Simulation summary

Within r2SCAN+rVV10, SiHMe3 adsorbed on hydroxylated monoclinic ZrO2(-111), with 4.5 bridging OH per nm² (coverage 0.75 per nm², intact) is found to have a net Bader charge on the adsorbate of 0.03 e and a vacuum level shift on adsorption of -0.32 eV.
Within binary-encounter-Bethe (BEB) theory on Hartree-Fock orbitals with an ωB97M-V threshold, gaseous TeHI (name: hydridoiodotellurium) (remark: not checked against measurements) is found to have a peak total electron-impact ionization cross section of 11.1 Å² and an electron energy at the peak of the ionization cross section of 52 eV.
hexafluoroacetylacetone (enol) adsorbed on hydroxylated monoclinic HfO2(-111), with 2.3 terminal OH and 2.3 bridging OH per nm² (coverage 0.76 per nm², intact) was studied in RPBE-D3//r2SCAN+rVV10 (remark: not checked against measurements; at best metastable, as a reacted form is lower in r2SCAN+rVV10; a bond of the surface opens), where its adsorption energy (negative if bound) equals -0.78 eV.
the gas-phase reaction NiCl2(NH2Me) → NiCl2 + MeNH2 was studied in PBE0-D3(BJ) (remark: this method missed its lab check), where its bond dissociation enthalpy at 298 K equals 131.5 kJ/mol and its reaction entropy at 298 K and 1 bar equals 132 J/(mol K).